{"formula": "ZrO2", "sg": "Pca21", "xc": "r2SCAN meta-GGA", "formation energy from the elements [eV atom⁻¹]": -3.73, "observed": "ZrO2 (monoclinic, P21/c): formation enthalpy -1080 kJ/mol (298 K)"}
{"formula": "ScRhS3", "sg": "R-3", "xc": "r2SCAN meta-GGA", "formation energy from the elements [eV atom⁻¹]": -1.36}
{"formula": "CsCrF4", "sg": "C2/c", "xc": "r²SCAN+U+rVV10", "formation energy from the elements [eV atom⁻¹]": -3.08}
{"formula": "Lu₃Pt₄Al₇", "sg": "#71", "xc": "r2SCAN meta-GGA", "formation energy from the elements [eV atom⁻¹]": -1.04}
{"formula": "TlBiO₂", "sg": "#51", "xc": "r²SCAN+rVV10", "formation energy from the elements [eV atom⁻¹]": -1.08}
{"formula": "Ru₂ZrIn", "sg": "#225", "xc": "r2SCAN meta-GGA", "formation energy from the elements [eV atom⁻¹]": -0.45}
{"formula": "KPdRhF₆", "sg": "#47", "xc": "r2SCAN meta-GGA", "formation energy from the elements [eV atom⁻¹]": -1.92}
{"formula": "TaWAl", "sg": "#156", "xc": "DFT (PBE)", "formation energy from the elements [eV atom⁻¹]": -0.07}
{"formula": "Na2Mn3O7", "sg": "P-1", "xc": "r²SCAN+U", "formation energy from the elements [eV atom⁻¹]": -1.95}
{"formula": "RbTe", "sg": "Pmma", "xc": "r²SCAN+rVV10", "formation energy from the elements [eV atom⁻¹]": -1.00}
{"formula": "Ce2CoIn8", "sg": "P4/mmm", "xc": "r2SCAN meta-GGA", "formation energy from the elements [eV atom⁻¹]": -0.41}
{"formula": "La₄Ni₃O₁₂", "sg": "#148", "case": "spin-unpolarized", "xc": "r²SCAN+U", "formation energy from the elements [eV atom⁻¹]": -2.36}